Calculated properties

Crystal, Space group, Functional, Result
CaMg2Si2, "I4/mmm, No. 139", r²SCAN, worst-axis ρ_0λ 28.2 ×10⁻¹⁶ Ω m²
CuCrZrS4, "Cm, No. 8", r²SCAN, rigidity modulus 30.0 GPa; modulus of elasticity 77.9 GPa; Poisson's ratio σ 0.30; mass density 4.03 g/cm3; bulk modulus 63.9 GPa; universal anisotropy index (5G_V/G_R + K_V/K_R − 6) 1.5
HfZrNiSi2, "C2/m, No. 12", r²SCAN, C46 13.8 GPa
Mn2GeTe2F2, P-4m2, r²SCAN, NN Mn–F separation 2.27 angstrom; NN Ge–Te separation 2.83 angstrom